Computed values

r²SCAN run on LiLaPu₂N₄ in Cmcm, No. 63 finished: energy of formation = -1.41 eV/atom
r²SCAN run on ZnIn₄Ga₅ in C2, No. 5 finished: energy of formation = 0.06 eV/atom
r²SCAN run on Re3Se4Br in P21/c finished: energy of formation = -0.54 eV/atom
r²SCAN+rVV10 run on RbAgSe₃ in C2/c, No. 15 finished: energy of formation = -0.50 eV/atom
r²SCAN run on V₁₂NiPt₃ in Pmmm, No. 47 finished: energy of formation = -0.41 eV/atom
r²SCAN run on Mg₃Ni₂Sn₃ in Cmcm, No. 63 finished: energy of formation = -0.17 eV/atom
r²SCAN run on Hf₆N in P3̄1m, No. 162 finished: energy of formation = -0.60 eV/atom
r²SCAN run on La₂Zn₄AlGe₃ in P4̄m2, No. 115 finished: energy of formation = -0.52 eV/atom
r²SCAN run on Ti₃Cu₂Al₄ in C2/m, No. 12 finished: energy of formation = -0.38 eV/atom
r²SCAN run on Au5Zn5Ga2 in P-1 finished: energy of formation = -0.15 eV/atom
r²SCAN run on MgW₄Ir₅ in P4/mmm, No. 123 finished: energy of formation = -0.32 eV/atom
r²SCAN run on VFeCoSn in F-43m finished: energy of formation = 0.01 eV/atom
r²SCAN run on MnAu4Al2 in I4/mmm finished: energy of formation = -0.31 eV/atom
r²SCAN+rVV10 run on C₁₀H₈CoN₈O₂ in P1̄, No. 2 finished: energy of formation = 0.04 eV/atom
r²SCAN run on Ag₂PdF₈ in C2/m, No. 12 finished: energy of formation = -1.36 eV/atom
r²SCAN run on La₂Pd₃Zn₄Ga in P4̄m2, No. 115 finished: energy of formation = -0.63 eV/atom
r²SCAN+U run on Mo2O3F in Cmcm finished: energy of formation = -2.14 eV/atom
r²SCAN run on Ni₂Pt₃ in R3̄m, No. 166 finished: energy of formation = -0.13 eV/atom
r²SCAN+U run on Pb₂CeMnO₆ in C2/m, No. 12 finished: energy of formation = -2.13 eV/atom
r²SCAN run on PdPt3Zn in P21/m finished: energy of formation = -0.21 eV/atom
r²SCAN run on Zr₂AlSi in P2₁/m, No. 11 finished: energy of formation = -0.79 eV/atom
r²SCAN run on Ti₂P in I4/mmm, No. 139 finished: energy of formation = -1.14 eV/atom
r²SCAN+U run on PbUF₆ in Cmme, No. 67 finished: energy of formation = -3.49 eV/atom
r²SCAN run on Nb₂NiB₂ in Cmmm, No. 65 finished: energy of formation = -0.64 eV/atom
r²SCAN+rVV10 run on Na3Ce2PaSe6 in C2/m finished: energy of formation = -1.78 eV/atom
r²SCAN+U run on LiNpO₂(PO₄) in P1̄, No. 2 finished: energy of formation = -2.75 eV/atom
r²SCAN run on SrPdSn₃ in I4mm, No. 107 finished: energy of formation = -0.59 eV/atom
r²SCAN run on Fe₇Pt₆ in R3̄m, No. 166 finished: energy of formation = -0.19 eV/atom
r²SCAN run on Li6TcO6 in P-1 finished: energy of formation = -1.94 eV/atom
r²SCAN run on ScHf₂Ti₃N₆ in C2/m, No. 12 finished: energy of formation = -1.96 eV/atom
r²SCAN+U run on copper(I) dichromate (Cu₂Cr₂O₇) in C2/c, No. 15 finished: energy of formation = -1.39 eV/atom
r²SCAN run on Sr₃Al₃Ge₂SbO₁₄ in P321, No. 150 finished: energy of formation = -2.77 eV/atom